ordered In0.25Ga0.75Sb (space group I-42m)
functional: r2SCAN with the gap of HSE06, with independent particles
optical constant k of the film at 365 nm: 1.84
thin-film refractive index (n) at λ = 365 nm: 3.95

SrGe3Si4 (space group R-3m)
functional: r2SCAN, with independent particles
optical constant k of the film at 365 nm: 2.38
thin-film refractive index (n) at λ = 365 nm: 4.22

Al2LaSi2 (space group P-3m1)
functional: r2SCAN, with independent particles
optical constant k of the film at 365 nm: 2.71
thin-film refractive index (n) at λ = 365 nm: 3.24

Bi5Ge2O12 (space group C2/m)
functional: r2SCAN, with independent particles
optical constant k of the film at 365 nm: 0.32
thin-film refractive index (n) at λ = 365 nm: 2.77